Q: What does GGA-PBEsol give for Pt2RhMo3 [No. 51]?
A: The formation energy is -0.34 eV/atom.